Calculated properties

With r²SCAN, we obtain for ordered Ta0.5Nb0.5N in Cm a ⟨d⟩ from the N site to its 6 NNs of 2.233 Å.
Calculations on Y2TaNO8 in Cm with GGA-PBE yield a ⟨d⟩ from the N site to its 6 NNs of 2.077 Å.